{"compound": "a Si dangling bond (backed by two Si and one O) with added O near the interface of SiO2 on Si0.75Ge0.25(001) strained to Si", "system": "0.8 Å into the Si0.75Ge0.25 from interface 2", "method": "HISS", "remark": "one site in one model; a lower structure may be missing; the passivant also bonds to other atoms; the same calculation in HSE06 missed its lab check", "(0/-1) charge transition level above the VBM of Si0.75Ge0.25 [eV]": 0.36}
{"compound": "a Si vacancy near the interface of HfO2/SiO2 on Si0.75Ge0.25(001) strained to Si", "system": "1.6 Å into the Si0.75Ge0.25 from interface 4, the lower (001) face of Si0.75Ge0.25 against SiO2, at a site bonded to 4 Si", "method": "DFT (r2SCAN)", "remark": "one site in one model; one charge is only metastable; includes a wider rearrangement of the stack; the same calculation in HSE06 missed its lab check", "(-1/-2) charge transition level above the VBM of Si0.75Ge0.25 [eV]": 0.70}